First-principles data

Within r2SCAN, In1 O3 W1 (space group Pm-3m) is found to have a bulk modulus of 220 GPa.

Within r2SCAN, C14 Laves phase ErRe2 is found to have a bulk modulus of 222 GPa.

Within r2SCAN+rVV10, lead iodide (space group I41/amd) is found to have a bulk modulus of 16 GPa. Measurements on PbI2 (CdI2 type, P-3m1) find a bulk modulus of 14.71 GPa (298 K, isothermal, Hill average of single-crystal elastic constants, Brillouin scattering).

Within r2SCAN, Cd1 S1 Sc1 Te1 (space group I4/mmm) is found to have a bulk modulus of 45 GPa.

Within r2SCAN, Co1 Ge2 Rh1 (space group P21/m) is found to have a bulk modulus of 158 GPa.

Bi1 S6 Y3 (space group C2/m) was studied in r2SCAN+rVV10, where its bulk modulus equals 34 GPa.

Within r2SCAN, Tl4CdO3 (space group R-3m) is found to have a bulk modulus of 28 GPa.

Within r2SCAN, BaBiO3 (space group R-3) is found to have a bulk modulus of 61 GPa. Experimentally, BaBiO3 (C2/m) has a bulk modulus of 157 GPa (high-pressure X-ray diffraction).

Within PBEsol, ordered PtGe0.5Si0.5 (space group P21/m) is found to have a bulk modulus of 177 GPa.

Within LDA, Ba1 O2 Yb1 (space group R-3m) is found to have a bulk modulus of 118 GPa.

Within r2SCAN, Y3Sc2Sn3 (space group P63/mcm) is found to have a bulk modulus of 71 GPa.

K1 N15 Si6 Ta6 (space group P-62m) was studied in r2SCAN, where its bulk modulus equals 124 GPa.